DFT results

compound & system & method & remark & vertical emission energy if radiative (electron capture at charge 0) [eV] & vertical photoionization energy (electron release from charge -1) [eV] & vertical emission energy if radiative (hole capture at charge -1) [eV] & vertical photoionization energy (hole release from charge 0) [eV] \\
\hline
Si & Sn–Zn complex (SnSi–ZnSi), net spin 0 μB at charge 0 and 1 μB at charge -1 & HISS & such values missed their lab check & 0.72 & 0.99 & 0.43 & 0.70 \\